Computed values

formula, system, method, remark, result
amorphous HfO2 surface with an OH density of 6.7 nm⁻², "MoCl5 adsorbed on a full inhibitor layer of bis(dimethylamino)dimethylsilane (bound by SiMe2(NMe2)2 + H* → SiC4H12N* + C2H7N; 1.7 per nm²), slab cell with a surface area of 1.19 nm²", r2SCAN+rVV10, one patch of a glass that a learned potential made, shortest distance from the molecule's Cl to the surface's H 2.35 Å; height of the precursor's Mo above the undisturbed layer's top heavy atom -0.6 Å; net Bader charge of the adsorbed molecule -0.40 e
amorphous Al2O3 surface with an OH density of 7.2 nm⁻², "MoCl5 adsorbed on a full inhibitor layer of butylsilane (bound by SiH3(nBu) + H* → SiC4H11* + H2; 2.7 per nm²), less one molecule per cell,, slab cell with a surface area of 1.11 nm²", r2SCAN+rVV10, one patch of a glass that a learned potential made; the slab has a lower form, shortest distance from the molecule's Cl to the surface's H 2.43 Å; shortest distance from the molecule's Mo to the surface's O 2.17 Å; height of the precursor's Mo above the undisturbed layer's top heavy atom -0.3 Å; net Bader charge of the adsorbed molecule -0.16 e
amorphous TiO2 with 4.1 OH per nm², "MoCl5 adsorbed on a full inhibitor layer of acetylacetone (enol) (bound by Hacac + OH* → C5H7O2* + H2O; 2.0 per nm²), 1.46 nm² cell", r2SCAN+rVV10, one patch of a glass that a learned potential made, shortest distance from the molecule's Cl to the surface's H 2.15 Å; height of the precursor's Mo above the undisturbed layer's top heavy atom -1.4 Å; net Bader charge of the adsorbed molecule -0.13 e
amorphous Si3N4 with surface densities of 4.3 NH2 and 4.3 NH per nm², "MoCl5 adsorbed on a full inhibitor layer of hexafluoroacetylacetone (enol) (bound by Hhfac + NH2* → C5HO2F6* + NH3; 1.7 per nm²), less one molecule per cell,, slab cell with a surface area of 1.16 nm²", r2SCAN+rVV10, one patch of a glass that a learned potential made; the slab has a lower form, shortest distance from the molecule's Cl to the surface's H 2.37 Å; shortest distance from the molecule's Mo to the surface's N 2.27 Å; height of the precursor's Mo above the undisturbed layer's top heavy atom -1.2 Å; net Bader charge of the adsorbed molecule -0.18 e
amorphous SiO2 with 4.1 OH per nm², "dichlorobis(cyclopentadienyl)hafnium adsorbed on a full inhibitor layer of acetic acid (bound by AcOH + OH* → C2H3O2* + H2O; 3.4 per nm²), less one molecule per cell,, 1.45 nm² cell", r2SCAN+rVV10, one patch of a glass that a learned potential made; the slab has a lower form, shortest distance from the molecule's Cl to the surface's H 2.27 Å; height of the precursor's Hf above the undisturbed layer's top heavy atom 0.4 Å; net Bader charge of the adsorbed molecule 0.04 e
amorphous Ta2O5 surface with an OH density of 4.7 nm⁻², "dichlorobis(cyclopentadienyl)hafnium adsorbed, slab cell with a surface area of 1.27 nm²", r2SCAN+rVV10, one patch of a glass that a learned potential made; the slab has a lower form, shortest distance from the molecule's Cl to the surface's H 2.14 Å; net Bader charge of the adsorbed molecule 0.08 e